amorphous HfO2 bearing 6.7 OH groups per square nanometer, surface Hf atom (bonded to 6 O; 1.7 Å below the adsorbate-free surface's top heavy atom; one of 3 alike) beside reacted SiH2 (turned into H3OSi (with OH from the slab, on O)), adsorbed at a surface density of 0.84 × 10¹⁴ per cm² by r²SCAN on r²SCAN+rVV10 geometries (remark: one small patch, and a learned potential made the glass; other products may be lower; less sure, as electrons probably drifted into a level that the hole pulls down) → Q_Bader of Hf (final state, incl. core-hole charge) 2.05 e